r²SCAN run on BaTiSi3O9 [P-6c2] finished: mass per unit volume = 3.66 g/cm³, energy relative to competing phases = -21 meV atom⁻¹, cohesive energy = 6.51 eV per atom [observed: density = 3.7 g/cm³ (benitoite, specific gravity of natural mineral)]
r²SCAN run on NaCdAs [No. 29] finished: mass per unit volume = 4.53 g/cm³, cohesive energy = 2.12 eV per atom
r2SCAN+rVV10 run on Na2InAlTe4 [No. 121] finished: mass per unit volume = 4.86 g/cm³, energy relative to competing phases = 2 meV atom⁻¹, cohesive energy = 3.10 eV per atom
r2SCAN+rVV10 run on Rb4Be3P3Br [P-6m2] finished: mass per unit volume = 2.67 g/cm³, energy relative to competing phases = 295 meV atom⁻¹, cohesive energy = 3.01 eV per atom
r2SCAN+rVV10 run on NbS2Cl2 [No. 64] finished: mass per unit volume = 3.47 g/cm³, energy relative to competing phases = -51 meV atom⁻¹, cohesive energy = 4.39 eV per atom [observed: NbS2Cl2 (monoclinic, C2/m): density = 3.45 g/cm³ (X-ray density)]
r2SCAN+rVV10 run on Cs2MgMnCl6 [No. 225] finished: mass per unit volume = 3.58 g/cm³, energy relative to competing phases = 13 meV atom⁻¹, cohesive energy = 3.65 eV per atom
r2SCAN+rVV10 run on LiGeSbTe3 [No. 160] finished: mass per unit volume = 5.51 g/cm³, energy relative to competing phases = 59 meV atom⁻¹, cohesive energy = 2.98 eV per atom
r²SCAN run on Li2Th(CN2)3 [No. 193] finished: mass per unit volume = 3.96 g/cm³, cohesive energy = 5.79 eV per atom